| formula | system | method | remark | standard Gibbs free energy change at 25 °C [kJ mol⁻¹] |
|---|---|---|---|---|
| aqueous conversion of [In(C2H3O2)2(H2O)4]⁺ (octahedral, singlet, ligand bound by 2 carboxyl O) to [In(C2H3O2)2(H2O)5]⁺ (pentagonal bipyramidal, singlet, ligand bound by 2 carboxyl O) | balanced by liquid water; ligand, in any protonation state: acetate | PBE0-D3(BJ)/SMD//B3LYP-D4 with no outer waters | not checked against measurements | 26.6 |
| aqueous conversion of [Zn(H2P2O7)(H2O)4] (octahedral, singlet, ligand bound by 2 phosphoryl O, protonated at phosphoryl O ×2) to [Zn(H2P2O7)(H2O)5] (octahedral, singlet, ligand bound by 1 phosphoryl O, protonated at phosphoryl O ×2) | balanced by liquid water; ligand, in any protonation state: pyrophosphate | ωB97M-V/SMD//B3LYP-D4 with 12 explicit outer waters and a learned potential's vibrations | not checked against measurements; unsure by about 10 kJ/mol | 8.0 |
| aqueous conversion of [Hf(C3H2O4)(OH)3(H2O)]⁻ (distorted octahedral, singlet, ligand bound by 2 carboxyl O) to [Hf(C3H2O4)(OH)3]⁻ (trigonal bipyramidal, singlet, ligand bound by 2 carboxyl O) | balanced by liquid water; ligand, in any protonation state: malonate | r2SCAN-D4/SMD//B3LYP-D4 with no outer waters | not checked against measurements | 18.5 |
| the aqueous conversion of [WO2(C2H5O2)(OH)(H2O)] (distorted octahedral, singlet, ligand bound by 1 alcohol O and 1 alcohol OH, protonated at coordinated alcohol O) to [WO(C2H4O2)(OH)2(H2O)] (octahedral, singlet, ligand bound by 2 alcohol O) | balanced by liquid water; ligand, in any protonation state: ethylene glycol | LC-ωPBE-D3(BJ)/SMD//B3LYP-D4 with no outer waters | not checked against measurements | 5.8 |
| aqueous conversion of [Co(H3SiO4)(OH)(H2O)4] (octahedral, quartet, ligand bound by 1 O, protonated at O ×3) to [Co(H3SiO4)(OH)(H2O)3] (trigonal bipyramidal, quartet, ligand bound by 1 O, protonated at O ×3) | balanced by liquid water; ligand, in any protonation state: silicate | PBE0-D3(BJ)/SMD//B3LYP-D4 with no outer waters | not checked against measurements | -1.0 |
| aqueous conversion of [Al(C2H6O2)(H2O)5]³⁺ (octahedral, singlet, ligand bound by 1 alcohol OH, protonated at alcohol O and coordinated alcohol O) to [Al(C2H6O2)(H2O)4]³⁺ (octahedral, singlet, ligand bound by 2 alcohol OH, protonated at coordinated alcohol O ×2) | balanced by liquid water; ligand, in any protonation state: ethylene glycol | ωB97M-V/SMD//B3LYP-D4 with 12 explicit outer waters and a learned potential's vibrations | not checked against measurements; unsure by about 10 kJ/mol | 2.0 |
| aqueous conversion of [Ag(H2O)5]⁺ (trigonal bipyramidal, singlet) to [Ag(H2O)2]⁺ (linear, singlet) | balanced with H2O(l) | ωB97M-V/SMD//B3LYP-D4 with no outer waters | not checked against measurements; a structure keeps a stray imaginary mode | -3.4 |
| aqueous conversion of [WO(HO2)(O2)2(H2O)]⁻ (distorted pentagonal bipyramidal, singlet, ligand bound by 5 O, protonated at O) to [WO(HO2)(O2)2]⁻ (pentagonal pyramidal, singlet, ligand bound by 5 O, protonated at O) | balanced by liquid water; ligand, in any protonation state: peroxide | ωB97M-V/SMD//B3LYP-D4 with no outer waters | not checked against measurements; a structure keeps a stray imaginary mode | 0.8 |
| [ReO₃Cl(H₂O)₂](aq) (distorted O_h, singlet) → [ReO₃Cl(H₂O)](aq) (TBP, singlet) | balanced with H2O(l) | LC-ωPBE-D3(BJ)/SMD//B3LYP-D4 with no outer waters | not checked against measurements | 2.1 |
| aqueous conversion of [Mg(HO2)(H2O)5]⁺ (octahedral, singlet, ligand bound by 1 O, protonated at O) to [Mg(HO2)(H2O)4]⁺ (octahedral, singlet, ligand bound by 1 O and 1 OH, protonated at coordinated O) | balanced by liquid water; ligand, in any protonation state: peroxide | r2SCAN-D4/SMD//B3LYP-D4 with no outer waters | not checked against measurements | 3.7 |
| the aqueous conversion of [ScF3(H2O)3] (octahedral, singlet) to [ScF3(H2O)2] (trigonal bipyramidal, singlet) | balanced by liquid water | ωB97M-V/SMD//B3LYP-D4 with no outer waters | not checked against measurements | 18.6 |
| aqueous conversion of [Fe(C2H4NO2)(OH)(H2O)3]⁺ (octahedral, sextet, ligand bound by 1 amine N and 1 carboxyl O) to [Fe(C2H4NO2)(OH)(H2O)2]⁺ (square pyramidal, sextet, ligand bound by 1 amine N and 1 carboxyl O) | balanced by liquid water; ligand, in any protonation state: glycinate | ωB97M-V/SMD//B3LYP-D4 with no outer waters | not checked against measurements | 17.4 |
| aqueous conversion of [NiCl3(H2O)3] (octahedral, doublet) to [NiCl3(H2O)2] (square pyramidal, doublet) | balanced with H2O(l) | LC-ωPBE-D3(BJ)/SMD//B3LYP-D4 with no outer waters | not checked against measurements; spin-contaminated | 11.4 |
| aqueous conversion of [Ca(C4H4O6)(H2O)5] (dodecahedral, singlet, ligand bound by 2 alcohol OH and 1 carboxyl O, protonated at coordinated alcohol O ×2) to [Ca(C4H4O6)(H2O)6] (dodecahedral, singlet, ligand bound by 2 carboxyl O, protonated at alcohol O ×2) | balanced by liquid water; ligand, in any protonation state: L-tartrate | ωB97M-V/SMD//B3LYP-D4 with 12 explicit outer waters and a learned potential's vibrations | not checked against measurements; unsure by about 10 kJ/mol | 22.0 |
| aqueous conversion of [Co(H2P2O7)(H2O)4] (octahedral, quartet, ligand bound by 2 phosphoryl O, protonated at phosphoryl O ×2) to [Co(H2P2O7)(H2O)5] (octahedral, quartet, ligand bound by 1 phosphoryl O, protonated at phosphoryl O ×2) | balanced by liquid water; ligand, in any protonation state: pyrophosphate | PBE0-D3(BJ)/SMD//B3LYP-D4 with no outer waters | not checked against measurements | 8.2 |
| aqueous conversion of [RuO2F3(H2O)]⁻ (distorted octahedral, triplet) to [RuO2F3]⁻ (trigonal bipyramidal, singlet) | balanced with H2O(l) | ωB97M-V/SMD//B3LYP-D4 with no outer waters | not checked against measurements | 6.6 |